{"formula": "amorphous In-Zn-O with In:Zn = 5:1", "case": "O atom (bonded to 3 In and 1 Zn; to 3 In without the defect; 2.71 Å from the defect) at interstitial H (charge -1; as H on metal; nearest metals In at 1.9 Å, In at 2.0 Å, In at 2.7 Å, In at 2.9 Å and In at 3.4 Å)", "xc": "r²SCAN", "remark": "not checked against measurements; a learned potential made the glass; usually not the lowest form at this charge; includes a lasting rearrangement of the glass; without the cell's charged background, about 0.2 eV higher per unit of positive charge; with the core hole its sign may differ", "initial-state oxygen 1s core-electron binding energy minus its mean value in the film without defects [eV]": -0.31, "change in the atom's initial-state O 1s binding energy on introducing the defect [eV]": -0.04}
{"formula": "nickel monosilicide", "sg": "Pnma", "case": "interstitial zinc diffusion, cell setting with b < a < c", "xc": "r²SCAN", "net atomic charge of Zn from Bader analysis, lowest-energy state [e]": 0.29, "local magnetic moment on Zn in the most stable configuration [Bohr magnetons]": 0.0, "defect relaxation volume in the ground state [Å³]": 18.9, "shortest Zn–Si interatomic distance in the most stable configuration [Å]": 2.40, "shortest Zn–Ni interatomic distance in the most stable configuration [Å]": 2.42}
{"formula": "gaseous SeH(CF3)", "case": "name: hydrido(trifluoromethyl)selenium", "xc": "ωB97M-V without VV10//ωB97X-D3(BJ)", "dipole moment μ [D]": 1.54}
{"formula": "m-Hf0.5Zr0.5O2 (space group P21/c) with substitutional Gd at 6.25% and Ce at 3.12% of cation sites plus charge-compensating vacancies at 1.56% of O sites", "case": "fully relaxed, single Zr15Hf14Gd2CeO63 SQS", "xc": "r2SCAN+rVV10", "Bader charge of Gd (average) [e]": 2.20, "Bader charge of Hf (average) [e]": 2.72, "Bader charge of Zr (average) [e]": 2.68, "Bader charge of Ce (average) [e]": 2.39, "Bader charge of O (average) [e]": -1.35}
{"formula": "unsupported 8-cation-layer Hf0.5Zr0.5O2 (110) slab cleaved from the monoclinic P21/c phase", "case": "ordered in alternate Hf and Zr planes, both in-plane lattice constants strained by +1.5%, zero adsorbate coverage", "xc": "HSE06 on r2SCAN+rVV10 geometries", "remark": "this method missed its lab check; the k-mesh can miss a band edge", "bulk-referenced IP of the surface with the higher vacuum energy [eV]": 6.76, "bulk-referenced ionization potential on the side with the lower vacuum level [eV]": 6.74}
{"formula": "Si-site vacancy near SiO2 on Si(001), model #3", "case": "4-fold Si-coordinated site in Si, 3.3 Å away from interface 2, EF = EV(Si), μ from elemental Si", "xc": "HISS", "remark": "one site in one model; a nearby site is lower; a lower state of another sort isn't counted; includes a wider rearrangement of the stack; not checked against measurements", "defect formation energy E_f for q = -1 [eV]": 5.29}
{"formula": "sinoite (disilicon dinitride oxide)", "case": "Cu_Si, charge 0, spin 3/2, about C1 symmetry, nucleus: N with 2 Si at 1.71 Å and 1 Cu at 1.88 Å, 1.88 Å from the atom with the most spin", "xc": "r2SCAN on HSE06 geometries", "remark": "in a test radical the isotropic part was over 25% off the all-electron value", "a_iso(¹⁴N) [MHz]": 16.9, "¹⁴N anisotropic hyperfine constant b (A∥ = a + 2b) [MHz]": 4.91}
{"formula": "unsupported 4-cation-layer (001) slab cleaved from ferroelectric o-ZrO2 (Pca21)", "case": "P ∥ c, OH⁻(ads) on the P+ face and H⁺(ads) on the P− face, 1 of each per 27 Å² cell", "xc": "r2SCAN+rVV10", "remark": "not checked against measurements; rough, as the bare film leaves this phase", "adsorption energy ΔE_ads of H2O on the bare slab, normalized per pair of surface charges added (negative if stabilizing) [eV]": -1.079}
{"formula": "zinc-blende ZnS", "case": "nearest-neighbor V_S–V_S pair, most favourable atomic arrangement for each defect charge", "xc": "DD-r2SCAN", "remark": "not checked against measurements", "lowest principal value of the force dipole tensor at defect charge q = +2, Fermi level at the top of the valence band (positive when it dilates the crystal) [eV]": -2.3, "intermediate principal value of the elastic dipole tensor (positive = expansive) for charge state +2, Fermi level at the VBM [eV]": 3.2, "P1 in the +2 charge state for EF = Ev (elastic dipole principal values ordered P1 ≥ P2 ≥ P3, positive for dilatation of the crystal) [eV]": 5.6}
{"formula": "short-circuited Pt/BaTiO3/Pt heterostructure (tetragonal P4mm film, all layers (001)-oriented)", "case": "16 cation planes thick, ending in TiO2 below and BaO above, fcc Pt strained to fit the film, abrupt single-domain model, polarized toward the top interface, reached by spontaneous reversal from the opposite polarity, at the interface that the polarization points toward", "xc": "r2SCAN+rVV10", "remark": "not checked against measurements", "distance along the interface normal from the film's last cations to the 1st electrode layer [Å]": 3.14, "out-of-plane buckling of the electrode's atomic layer adjacent to the film [Å]": 0.07, "area-normalized Bader charge of the adjacent half-electrode [e/nm²]": -1.76, "average Bader charge of the film's outermost O atoms [e]": -1.22, "maximum O–cation rumpling at the film's termination (positive for O outward) [Å]": -0.19}
{"formula": "fluorinated monoclinic HfO2(-111), with 18.3 F per nm²", "case": "reaction HfH* + 3 F* → Hf vacancy + HfHF3(g) at a top Hf atom (originally bonded to already come out onto the surface, 6.3 Å from its site, and has 6 F), in a rebuilt form of the surface, 1.31 nm² cell", "xc": "ωB97M-V//r2SCAN+rVV10", "remark": "not checked against measurements; the surface has many rebuilt forms, and lower ones may exist; the surface is metastable, as it has a lower form", "desorption energy of the volatile etch product [eV]": 2.65}
{"formula": "bare α-Al2O3(0001)", "case": "surface O atom (bonded to 2 Al, and to Si of the adsorbate; 0.5 Å above the adsorbate-free surface's top heavy atom) beside reacted SiMe2(NMe2)2 (split into C4H12NSi (on Al and O) and C2H6N (on Al)), coverage 0.73 per nm²", "xc": "PBEsol ΔSCF on r2SCAN+rVV10 geometries", "remark": "its lab check passed, but had no case like this; other products may be lower", "O 1s XPS binding energy referred to the vacuum level of the surface before adsorption and calibrated to a single measured peak [eV]": 536.56, "oxygen 1s core-electron binding energy shift (ΔCEBE) from the same level in the substrate [eV]": 1.10}